We ran DFT (r2SCAN) on VSc4Zn3Ag8F28 (P-1) and found that its bulk modulus B is 66 GPa.

When PaSbO5 (C2/c) is calculated with DFT (r2SCAN), the bulk modulus B is 193 GPa.

We ran DFT (r2SCAN) on ScIrSi2 (Pnma) and found that its bulk modulus B is 149 GPa.

We ran r2SCAN+U on Mn24Si8O32ClF15 (P1) and found that its bulk modulus B is 114 GPa.

When RbSrCO3F (P-6m2) is calculated with DFT (r2SCAN), the bulk modulus B is 50 GPa.

We ran DFT (r2SCAN) on RuV2Ge (F-43m) and found that its bulk modulus B is 207 GPa.

When tetraarsenic tetraselenide (P21/c) is calculated with r2SCAN+D4, the bulk modulus B is 12 GPa.

We ran DFT (r2SCAN) on Al3PtY3Ge2 (P-62m) and found that its bulk modulus B is 98 GPa.